DFT results

N in place of one Zr atom 1.1 Å below the Si-terminated ZrSi2(021) surface, axes c < a < b, N relaxes off the site by rev-vdW-DF2 (remark: metastable, as a structure with a displaced host atom lies lower) => distance from N to the nearest Zr 2.20 Å